Simulation summary

At the DFT (r2SCAN) level, tetragonal V8FeCoZn2 (I4/mmm) (remark: doubtful) shows a heat of formation of 0.00 eV atom⁻¹.